DFT (r2SCAN) run on NiSi₅P₄ (I4̄) finished: magnetic moment per atom = 0.00 μB/atom
DFT (r2SCAN) run on HfS3 (P21/m) finished: conduction-band effective mass = 0.65 m₀
r²SCAN+rVV10 run on Ca4Tl3H2 (I4/mmm) finished: E_f = -0.58 eV/atom
DFT (r2SCAN) run on TaTi₆Ho₉O₂₈ (R3̄m) (remark: 4f levels left out) finished: theoretical energy band gap = 3.34 eV
DFT (r2SCAN) run on Ti₅Ca₆GeO₁₈ (P2₁/c) finished: low-frequency dielectric constant = 127.4
PET-OMat, harmonic, on a structure that the potential relaxed and DFT didn't run on VUNaO₆ (Cmcm) finished: lowest Γ-point optical phonon frequency from a machine-learned potential (negative if imaginary) = 56 cm^-1, highest Γ-point phonon frequency without LO-TO splitting (machine-learning potential) = 993 cm^-1, phonon ω_min over cell-doubling q (ML potential, < 0 if imaginary) = 15 cm^-1, most negative phonon frequency (MLIP, 0 if no imaginary modes) = 0 cm^-1, maximum phonon frequency (machine-learning potential) = 997 cm^-1, average vibrational frequency calculated with a machine-learned force field = 336 cm^-1
DFT (r2SCAN) run on Ca4P2HI (R-3m) finished: magnetic moment per atom = 0.00 μB/atom
DFT (r2SCAN) run on Ag₂Sr₃Ge₂Te (P6₃/mmc) finished: atomic volume = 27.7 Å3/atom
PET-MAD, harmonic, on a structure that the potential relaxed and DFT didn't run on CdAg₅TlSe₄ (Cm), element: Tl finished: lowest Γ-point optical phonon frequency from a machine-learned potential (negative if imaginary) = 25 cm^-1, highest Γ-point phonon frequency without LO-TO splitting (machine-learning potential) = 205 cm^-1, phonon ω_min over cell-doubling q (ML potential, < 0 if imaginary) = 15 cm^-1, most negative phonon frequency (MLIP, 0 if no imaginary modes) = 0 cm^-1, maximum phonon frequency (machine-learning potential) = 206 cm^-1, average vibrational frequency calculated with a machine-learned force field = 89 cm^-1
r²SCAN+rVV10 run on GaInHgSe₂ (Pmn2₁) finished: theoretical Kane energy at the minimum direct band gap = 2.27 eV
r²SCAN+rVV10 run on ZnCdGeSe₄ (I4̄) finished: atomic volume = 25.1 Å3/atom
r²SCAN+D4 run on GeO₅S (C2/c) finished: E_f = -1.50 eV/atom